First-principles data

## wurtzite InN [P63mc], Hf on In's site
r²SCAN results
distance from the Hf atom to its nearest neighbour, N (charge +1): 2.07 Å
displacement of the Hf atom from the lattice site (charge +1): 0.02 Å